{"formula": "Zr3MnRu2", "sg": "P4/mmm, No. 123", "xc": "r²SCAN", "average Bader volume of Zr [Å3]": 14.2, "average Bader volume of Mn [Å3]": 18.9, "average Bader volume of Ru [Å3]": 21.9}
{"formula": "FeIrAs4", "sg": "P2/m, No. 10", "xc": "r²SCAN", "rigidity modulus [GPa]": 107, "E [GPa]": 258, "ν": 0.21, "mass per unit volume [g/cm^3]": 9.24, "bulk modulus B [GPa]": 141, "universal anisotropy factor A_U": 0.95}
{"formula": "Ba3SrIn4", "sg": "P4/mmm", "xc": "r²SCAN", "rigidity modulus [GPa]": 17.6, "E [GPa]": 42.5, "ν": 0.21, "mass per unit volume [g/cm^3]": 5.25, "bulk modulus B [GPa]": 24.1, "universal anisotropy factor A_U": 0.52}
{"formula": "SrRu4Bi12", "sg": "Im-3, No. 204", "xc": "r²SCAN+rVV10", "atomic volume [Å³ per atom]": 27}
{"formula": "Ni3Sb2Se2", "sg": "C2/m, No. 12", "xc": "r²SCAN", "optical dielectric constant (real part, 633 nm)": -1.0, "imaginary part of the relative permittivity at 633 nm": 19}
{"formula": "Y2Co2Ag", "sg": "Cmmm, No. 65", "xc": "r²SCAN", "atomic volume [Å³ per atom]": 20}
{"formula": "Hf3TaRh2", "sg": "P4/mmm", "xc": "r²SCAN", "elastic constant C11 [GPa]": 236, "elastic constant C12 [GPa]": 177, "elastic constant C13 [GPa]": 130, "elastic constant C33 [GPa]": 241, "elastic constant C44 [GPa]": 70.4, "elastic constant C66 [GPa]": 75.4}
{"formula": "zirconium tritelluride (ZrTe3)", "sg": "P21/m, No. 11", "xc": "HSE", "theoretical SOC-corrected band gap [eV]": 0.00, "expt.": "band gap = 0 eV (monoclinic, a metal, no gap)"}
{"formula": "Zr3TlIn2", "sg": "P4/mmm, No. 123", "xc": "r²SCAN", "Zr 4d electron count per atom (filled states)": 3.1, "occupied Zr 4d band center relative to the Fermi level [eV]": -1.55, "Tl 6s electron count per atom (filled states)": 1.2, "occupied Tl 6s band center relative to the Fermi level [eV]": -7.14, "Tl 6p electron count per atom (filled states)": 2.2, "occupied Tl 6p band center relative to the Fermi level [eV]": -2.77}
{"formula": "Na3Cd2Cl7", "sg": "Cmc21, No. 36", "xc": "r²SCAN", "electron band mass [mₑ]": 0.51}
{"formula": "FeInVF6", "sg": "C2, No. 5", "xc": "r²SCAN+U", "nearest-neighbour V–F distance [Å]": 1.92, "nearest-neighbour Fe–F distance [Å]": 2.02, "nearest-neighbour In–F distance [Å]": 2.73}
{"formula": "InTiTaO6", "sg": "P-31c, No. 163", "xc": "r²SCAN", "theoretical smallest direct gap including spin–orbit coupling (SOC) [eV]": 3.33}
{"formula": "Rb6CuSi2O8", "sg": "P-1, No. 2", "xc": "r²SCAN+U", "O 2p electron count per atom (filled states)": 5.2, "occupied O 2p band center relative to the valence band maximum [eV]": -2.28}
{"formula": "Ca3Fe3SbSi2O14", "sg": "P321, No. 150", "xc": "r²SCAN+U", "in-plane (ab) hole effective mass [mₑ]": 16, "hole effective mass along the c axis [mₑ]": 12}
{"formula": "Sr8BiSb3I4", "sg": "R-3m, No. 166", "xc": "r²SCAN+rVV10", "energy above the convex hull [meV/atom]": 11, "cohesive energy (E_coh) [eV atom⁻¹]": 3.57, "mass per unit volume [g/cm^3]": 4.68, "SOC-corrected formation energy [eV atom⁻¹]": -1.539}
{"formula": "niobium indium carbide (Nb2InC)", "sg": "R3m, No. 160", "xc": "r²SCAN", "nearest-neighbour Nb–C distance [Å]": 2.19, "nearest-neighbour Nb–In distance [Å]": 3.03}